Task: estimate the DFT (r2SCAN) result for the Cd_Ag defect in phi-AgIn2 (I4/mcm) (1 out of 8).
Answer: mean distance from the doped site to its 10 nearest neighbours 3.004 Å and change in volume per atom 1.454 %

Q: What does DFT (r2SCAN) give for the Sn_Al defect in tetragonal Pt3Al (P4/mbm) (1 out of 8) (remark: doubtful: the cells may differ in a second way, such as a distortion that only some of them made, so their differences needn't come from the stated change)?
A: The mean distance from the doped site to its 10 nearest neighbours is 2.789 Å.